First-principles data

Calculations on a neutral germanium-on-platinum antisite (Ge$_{Pt}$) (next to 12 Pt) in Pt$_7$Ge (Fm$\bar{3}$m) (32-site supercell, μ_Pt at the Pt-rich limit) with r2SCAN yield a formation energy of 0.6 eV.